Within r²SCAN, Sc<sub>3</sub>IrIn<sub>2</sub>Al<sub>3</sub> (P-62m) is found to have an ε<sub>2</sub>^inter(3 eV) of 12 and an ε<sub>2</sub>^inter(5 eV) of 9.4. Sc<sub>2</sub>NiSi<sub>3</sub> (Fmmm) was studied in r²SCAN, where its ε<sub>2</sub>^inter(0.5 eV) equals 37, its ε<sub>2</sub>^inter(0.75 eV) equals 26, its ε<sub>2</sub>^inter(1 eV) equals 16, its ε<sub>2</sub>^inter(1.25 eV) equals 17, its ε<sub>2</sub>^inter(1.5 eV) equals 19 and its ε<sub>2</sub>^inter(2 eV) equals 19. Within r²SCAN, TlAgHgF<sub>6</sub> (P4<sub>2</sub>nm) is found to have an ε<sub>2</sub>^inter(3 eV) of 0.67 and an ε<sub>2</sub>^inter(5 eV) of 1.3. Within r²SCAN, Zr<sub>3</sub>Ni<sub>4</sub>Si<sub>4</sub> (Immm) is found to have an ε<sub>2</sub>^inter(3 eV) of 15 and an ε<sub>2</sub>^inter(5 eV) of 10. Ta<sub>2</sub>Rh<sub>3</sub> (Fdd2) was studied in r²SCAN, where its ε<sub>2</sub>^inter(0.5 eV) equals 59, its ε<sub>2</sub>^inter(0.75 eV) equals 69, its ε<sub>2</sub>^inter(1 eV) equals 53, its ε<sub>2</sub>^inter(1.25 eV) equals 42, its ε<sub>2</sub>^inter(1.5 eV) equals 40 and its ε<sub>2</sub>^inter(2 eV) equals 29. Within r²SCAN, ScZrTi<sub>2</sub>N<sub>4</sub> (P2/m) is found to have an ε<sub>2</sub>^inter(0.5 eV) of 56, an ε<sub>2</sub>^inter(0.75 eV) of 26, an ε<sub>2</sub>^inter(1 eV) of 10, an ε<sub>2</sub>^inter(1.25 eV) of 5.3, an ε<sub>2</sub>^inter(1.5 eV) of 3.4 and an ε<sub>2</sub>^inter(2 eV) of 2.3. Within r²SCAN, La<sub>2</sub>Pt<sub>6</sub>AlB (I4mm) is found to have an ε<sub>2</sub>^inter(3 eV) of 15 and an ε<sub>2</sub>^inter(5 eV) of 6.8. PrAuBi<sub>2</sub> (P4/nmm) was studied in r2SCAN+rVV10, where its ε<sub>2</sub>^inter(3 eV) equals 14 and its ε<sub>2</sub>^inter(5 eV) equals 6.1. Within r²SCAN, SrAu<sub>2</sub>Zn<sub>9</sub> (I4<sub>1</sub>/amd) is found to have an ε<sub>2</sub>^inter(3 eV) of 13 and an ε<sub>2</sub>^inter(5 eV) of 3.9. Within r²SCAN, TiFeIr4Zn2 (P4/mmm) is found to have an ε<sub>2</sub>^inter(3 eV) of 28 and an ε<sub>2</sub>^inter(5 eV) of 9.4. Within r²SCAN, Sr4Pt4Si (P42/n) is found to have an ε<sub>2</sub>^inter(3 eV) of 6.2 and an ε<sub>2</sub>^inter(5 eV) of 5.6. SrLa<sub>2</sub>YRu (P4/mmm) was studied in r²SCAN, where its ε<sub>2</sub>^inter(3 eV) equals 13 and its ε<sub>2</sub>^inter(5 eV) equals 3.6. Zr<sub>2</sub>O (P312) was studied in r²SCAN, where its ε<sub>2</sub>^inter(3 eV) equals 13 and its ε<sub>2</sub>^inter(5 eV) equals 8.0. Within r²SCAN, Ti<sub>3</sub>MoGa<sub>4</sub> (Pmn2<sub>1</sub>) is found to have an ε<sub>2</sub>^inter(3 eV) of 19 and an ε<sub>2</sub>^inter(5 eV) of 11. Within r²SCAN, BaAg<sub>2</sub>Al<sub>2</sub> (P4/nmm) is found to have an ε<sub>2</sub>^inter(3 eV) of 4.8 and an ε<sub>2</sub>^inter(5 eV) of 4.7. Within r²SCAN, Ca<sub>5</sub>AuGa<sub>2</sub> (I4/mcm) is found to have an ε<sub>2</sub>^inter(3 eV) of 2.9 and an ε<sub>2</sub>^inter(5 eV) of 5.8. Zr<sub>2</sub>MoGa (P4/mmm) was studied in r²SCAN, where its ε<sub>2</sub>^inter(0.5 eV) equals 57, its ε<sub>2</sub>^inter(0.75 eV) equals 38, its ε<sub>2</sub>^inter(1 eV) equals 24, its ε<sub>2</sub>^inter(1.25 eV) equals 21, its ε<sub>2</sub>^inter(1.5 eV) equals 22 and its ε<sub>2</sub>^inter(2 eV) equals 27. YPd<sub>5</sub>Ga (P4/mmm) was studied in r²SCAN, where its ε<sub>2</sub>^inter(3 eV) equals 14 and its ε<sub>2</sub>^inter(5 eV) equals 7.0. ThCd2 (P6/mmm) was studied in r²SCAN, where its ε<sub>2</sub>^inter(3 eV) equals 8.6 and its ε<sub>2</sub>^inter(5 eV) equals 5.7. CuBi<sub>2</sub> (C2/m) was studied in r2SCAN+rVV10, where its ε<sub>2</sub>^inter(3 eV) equals 14 and its ε<sub>2</sub>^inter(5 eV) equals 6.1. Within r²SCAN, Mg2Co3P (P63/mmc) is found to have an ε<sub>2</sub>^inter(0.5 eV) of 30, an ε<sub>2</sub>^inter(0.75 eV) of 39, an ε<sub>2</sub>^inter(1 eV) of 37, an ε<sub>2</sub>^inter(1.25 eV) of 29, an ε<sub>2</sub>^inter(1.5 eV) of 29 and an ε<sub>2</sub>^inter(2 eV) of 20. Within r²SCAN, SrMg2Ga4Al (R-3m) is found to have an ε<sub>2</sub>^inter(3 eV) of 11 and an ε<sub>2</sub>^inter(5 eV) of 2.9. Zr2FeZn (P4/mmm) was studied in r²SCAN, where its ε<sub>2</sub>^inter(3 eV) equals 18 and its ε<sub>2</sub>^inter(5 eV) equals 8.9. Within r2SCAN+rVV10, Sr2LaSe3 (P-3m1) is found to have an ε<sub>2</sub>^inter(0.5 eV) of 0.19, an ε<sub>2</sub>^inter(0.75 eV) of 2.9, an ε<sub>2</sub>^inter(1 eV) of 11, an ε<sub>2</sub>^inter(1.25 eV) of 2.9, an ε<sub>2</sub>^inter(1.5 eV) of 1.2 and an ε<sub>2</sub>^inter(2 eV) of 2.9.